DFT results

Compound; Case; Functional; Remark; Result
cubic ZnO (110) slab model (rock salt, Fm-3m, 10 cation layers, no substrate); 2×2 slab model with a 51 Å² cross section, 5 H2O added to each of its two faces; PBEsol on r2SCAN+rVV10 geometries; not checked against measurements; "energy relative to the bulk wurtzite (P63mc) phase and free H2O at 0 K 145.9 meV per cation; energy of the crystal that it was cut from relative to the bulk wurtzite (P63mc) phase 226.5 meV per cation"
diamond (C); zinc substitutional, charge state -2; r2SCAN + T-matrix; not checked against measurements; lowest resonant phonon-scattering frequency (sharp or broad, from the scattering phase shifts) 8.1 THz